{"formula": "GeSiN2O", "sg": "Cm", "case": "+3% uniaxial strain along [010], other dimensions held", "xc": "MACE-MPA-0 (machine-learned potential)", "strain-induced change in total energy [meV/atom]": 9.189, "axial stress under uniaxial loading (tensile positive) [GPa]": 7.502}
{"formula": "In5S5Cl", "sg": "P2_1/m", "case": "+0.75% biaxial strain in the (001) plane", "xc": "PBE", "strain-induced change in total energy [meV/atom]": 0.428, "mean in-plane stress σ_∥ (positive = tensile) [GPa]": 0.401}